Computed values

## LaNi4Sn (Cmmm, orthorhombic)
HSE12 results
density of states within about 0.2 eV of the Fermi level: 0.434 states/eV per atom

## CsCl-type NiMn, +4.5% [001] uniaxial strain
r²SCAN results
density of states within about 0.2 eV of the Fermi level: 0.388 states/eV per atom
mean Fermi velocity: 5.259 10⁵ m/s
spin polarisation near the Fermi level: -19.93 %
largest spin moment on one atom: 3.832 μB
energy relative to the unstrained cell: 3.027 meV/atom
uniaxial stress, positive in tension: 2.036 GPa

## VO2 (vanadium dioxide) (P6_3/mmc, hexagonal)
r2SCAN-L results
density of states within about 0.2 eV of the Fermi level: 0.470 states/eV per atom
spin polarisation near the Fermi level: -73.30 %
largest spin moment on one atom: 0.665 μB

## Sn3Si2 (Imm2), +1% uniaxial strain along [010], other dimensions held
LDA results
density of states within about 0.2 eV of the Fermi level: 0.074 states/eV per atom

## Mo2Ru3Ni (P-6m2, hexagonal)
HSEsol results
density of states within about 0.2 eV of the Fermi level: 0.577 states/eV per atom
spin polarisation near the Fermi level: 0.66 %
largest spin moment on one atom: 0.937 μB

## TiMo2Ru (Immm, orthorhombic), constrained to the TiV2Ru lattice
optB88-vdW results
density of states within about 0.2 eV of the Fermi level: 0.634 states/eV per atom
mean Fermi velocity: 6.004 10⁵ m/s

## Sn2CSi5 (P-42m, tetragonal)
r²SCAN results
density of states within about 0.2 eV of the Fermi level: 0.189 states/eV per atom

## Ba2CuO3 (Immm), +1% uniaxial strain along [001]
HSE03 results
density of states within about 0.2 eV of the Fermi level: 0.096 states/eV per atom
energy relative to the unstrained cell: 0.613 meV/atom
uniaxial stress, positive in tension: 1.077 GPa

## SnGe (Pmma, orthorhombic), pressure: 6 GPa
WC results
density of states within about 0.2 eV of the Fermi level: 0.070 states/eV per atom

## LiAgCu (P3m1, trigonal)
r2SCAN+D3(BJ) results
density of states within about 0.2 eV of the Fermi level: 0.269 states/eV per atom
mean Fermi velocity: 10.89 10⁵ m/s
Drude plasma energy (mean over directions): 7.872 eV
Drude plasma energy (in the basal plane): 8.759 eV
Drude plasma energy (along c): 5.699 eV
resistivity times mean free path, ρλ (mean over directions): 8.899 10⁻¹⁶ Ω m²

## CoNiAgIr (Pmm2, orthorhombic), +0.5% [010] uniaxial strain
HSE06 results
density of states within about 0.2 eV of the Fermi level: 0.334 states/eV per atom
spin polarisation near the Fermi level: -17.04 %
largest spin moment on one atom: 2.352 μB
energy relative to the unstrained cell: 0.254 meV/atom
uniaxial stress, positive in tension: 1.232 GPa

## NbCoNiAl (F-43m), +1% uniaxial strain along [111]
r²SCAN results
density of states within about 0.2 eV of the Fermi level: 0.682 states/eV per atom
mean Fermi velocity: 2.935 10⁵ m/s
spin polarisation near the Fermi level: -51.40 %
largest spin moment on one atom: 1.456 μB
energy relative to the unstrained cell: 1.188 meV/atom
uniaxial stress, positive in tension: 2.823 GPa

## BaLaSi2Ge2 (P-3m1, trigonal)
AM05 results
density of states within about 0.2 eV of the Fermi level: 0.474 states/eV per atom

## SrRhO3 (Imma, orthorhombic)
r²SCAN results
density of states within about 0.2 eV of the Fermi level: 0.432 states/eV per atom
spin polarisation near the Fermi level: -94.02 %
largest spin moment on one atom: 0.552 μB

## Hf2AlC MAX phase
r²SCAN results
density of states within about 0.2 eV of the Fermi level: 0.283 states/eV per atom

## Cu2InGa (P4/mmm), on the lattice of Ir2InGa
LDA results
density of states within about 0.2 eV of the Fermi level: 0.352 states/eV per atom
mean Fermi velocity: 10.12 10⁵ m/s